Simulation summary

compound, symmetry, case, method, remark, result
orthorhombic V3Cu2, Fmmm, -, SOGGA, -, theoretical energy band gap 0.00 eV
monoclinic Sr6AgIn, C2/m, "neutral In_i center, supercell size: 32 atoms", r²SCAN, -, maximum atomic displacement in the host lattice 2.664 Å
Li4NpO5, I4/m, "neutral Li interstitial, 30-atom cell, from the pure elements", MACE-MPA-0 (machine-learned potential), -, defect formation enthalpy ΔHf -0.75 eV
orthorhombic Au5Ag6Ga, Immm, -, MACE-MPA-0 (machine-learned potential), -, heat of formation -0.07 eV/atom
tetragonal Rh4NiZnIn2, P4/mmm, "neutral Va_In center (site 1 of 2), supercell size: 32 atoms", PBEsol+DMFT, -, largest lasting magnetic moment of any d shell in the paramagnetic regime 0.699 μ_B; largest instantaneous d-shell magnetic moment 1.186 μ_B
monoclinic VCrCl4I2, C2/m, -, r²SCAN, not the ground state, largest atomic spin magnetic moment 2.858 μ_B
orthorhombic Ba2LaPd4Sn3, C222, "Cs_Ba center, substituted fraction x = 1/6", r²SCAN, -, N(E) within ~0.4 eV of EF 0.574 states/eV per atom
double perovskite LiLa2MoO6, -, "neutral Va_O center (site 3 of 3), supercell size: 40 atoms", PBEsol, doubtful: two programs disagree under PBEsol, largest atomic spin magnetic moment 1.010 μ_B
tetragonal MgHf2Ga9, P4/mmm, "Zr_Hf center, substituted fraction x = 1/8", HSE06, doubtful: it includes the strain energy of another functional's geometry, substitutional energy -0.49 eV
orthorhombic BeB2C2, Pmmn, "neutral Va_C center (site 2 of 3), pure-element reservoirs, 40-atom supercell", PET-MAD-S 1.6 (machine-learned potential), -, defect formation enthalpy ΔHf 4.72 eV
hexagonal Hf3Ti2Ge3, P6_3/mcm, "Pb_Ge center, substituted fraction x = 1/12", HSEsol, -, N(E) within ~0.4 eV of EF 0.394 states/eV per atom
tetragonal Mg2Ir2Ga, P4/mbm, "neutral Va_Mg center, supercell size: 40 atoms", mBEEF, -, N(E) within ~0.4 eV of EF 0.202 states/eV per atom